Calculated properties

DFT (PBE) predicts that the (11-20) surface of CdIn4As4S in R3m (8.7 Å film) has a surface energy of 0.4 J/m^2.
PET-OMat-S (machine-learned potential) predicts that the (10-10) surface of wurtzite ZnO in P63mc (5.7 Å film) has a surface energy of 0.8 J/m^2.
PBEsol+U predicts that the (100) surface of WTiO4 in I-4m2 (3.9 Å film) (remark: doubtful: it includes the strain energy of another functional's geometry) has a surface energy of 1.0 J/m^2.
SevenNet-l3i5 (machine-learned potential) predicts that the (110) surface of Ta2ReRu in Fm-3m (6.8 Å film) has a surface energy of 2.2 J/m^2.
SevenNet-0 (machine-learned potential) predicts that the (100) surface plane of monoclinic Fe3Mn2 in #12 (10.4 Å thick film) has a surface energy of 2.0 J/m^2.
rigid-ion Morse (force field) predicts that the (100) surface plane of polar orthorhombic O2Zr (5.3 Å thick film) (remark: doubtful: the cells may differ in a second way, such as a distortion that only some of them made, so their differences needn't come from the stated change) has a surface energy of 2.4 J/m^2. Experiment gives O2Zr (phase not stated) a mean surface energy of 0.6 J/m².
MACE-MPA-0 (machine-learned potential) predicts that the (111) surface plane of bcc In (7.7 Å thick film) has a surface energy of 0.4 J/m^2. When In (phase not stated) is measured, the mean surface energy is 0.674 J/m² (high temperature, printed temperature unit doubtful).
rev-vdW-DF2 predicts that the (100) surface plane of tetragonal ordered Hf0.5Ti0.5N in #129 (4.7 Å thick film) (remark: doubtful: it includes the strain energy of another functional's geometry) has a surface energy of 3.2 J/m^2.
WC predicts that the (010) surface plane of orthorhombic Ba2Sn in #62 (11.1 Å thick film) (remark: doubtful: it includes the strain energy of another functional's geometry) has a surface energy of 0.5 J/m^2.
r2SCAN meta-GGA predicts that the (10-10) surface plane of cinnabar-type HgSe in #152 (6.2 Å thick film) has a surface energy of 0.3 J/m^2.
DFT-LDA gives the (100) surface plane of tetragonal Co2Si2Zr in #139 (7.4 Å thick film) a surface energy of 3.1 J/m^2.
revPBE gives the (10-10) surface plane of β-NNb2 in #162 (4.6 Å thick film) (remark: doubtful: it includes the strain energy of another functional's geometry) a surface energy of 2.6 J/m^2.
MACE-MPA-0 (machine-learned potential) gives the (11-20) surface of wurtzite InP in P63mc (6.3 Å film) a surface energy of 0.5 J/m^2. Experimentally, InP (F-43m) has a surface energy of 0.86 J/m² (single crystal, (110) face, indentation bend fracture).
DFT (PBE) predicts that the (010) surface plane of herzenbergite (SSn) (4.0 Å thick film) has a surface energy of 0.2 J/m^2.
PET-OMat-S (machine-learned potential) predicts that the (100) surface plane of tetragonal Br3CsPb in #140 (12.5 Å thick film) has a surface energy of 0.1 J/m^2.
PET-OMAD-S (machine-learned potential) gives the (11-20) surface plane of trigonal C3HfVW in #156 (6.3 Å thick film) a surface energy of 3.1 J/m^2.
DFT (PBE) predicts that the (001) surface plane of orthorhombic PtSn4 in #68 (6.4 Å thick film) (remark: doubtful: it includes the strain energy of another functional's geometry) has a surface energy of 0.6 J/m^2.
DFT-LDA gives the (111) surface plane of fluorite-type NiSi2 (6.3 Å thick film) (remark: doubtful: it includes the strain energy of another functional's geometry) a surface energy of 1.3 J/m^2.
PET-OMAD-S (machine-learned potential) gives the (11-20) surface plane of rhombohedral ordered MgTe0.25Se0.75 in #160 (6.5 Å thick film) a surface energy of 0.4 J/m^2.
r2SCAN+D3(BJ) gives the (110) surface plane of tetragonal CaISbSr in #123 (16.5 Å thick film) a surface energy of 0.4 J/m^2.
DFT (PBE) gives the (100) surface plane of tetragonal Na3O4V in #121 (5.0 Å thick film) (remark: doubtful: it includes the strain energy of another functional's geometry) a surface energy of 0.7 J/m^2.
r2SCAN meta-GGA predicts that the (11-20) surface plane of rhombohedral As3Cd4Rb in #166 (4.5 Å thick film) (remark: doubtful: it includes the strain energy of another functional's geometry) has a surface energy of 0.4 J/m^2.
DFT (PBEsol) gives the (010) surface of As2STe2 in Cm (5.9 Å film) a surface energy of 0.3 J/m^2.
EAM (force field) gives the (10-10) surface plane of hexagonal close-packed Ru (4.6 Å thick film) a surface energy of 2.9 J/m^2.